Calculated properties

## Cl-terminated (1̄11) surface of monoclinic HfO₂ with 9.2 Cl atoms per nm², top Hf atom (originally bonded to 4 O and 3 Cl) carrying 4 HCOO (the surface has 4 Cl fewer), 1.31 nm² cell
r²SCAN+rVV10 results
remark: includes the strain of a crowded layer
Bader charge of the Hf atom: 2.71 e
total Bader charge of the ligands: -2.89 e
outward displacement of the Hf atom: 2.51 Å
length of the Hf atom's shortest bond to the surface: 2.04 Å
number of the Hf atom's remaining bonds to the surface: 1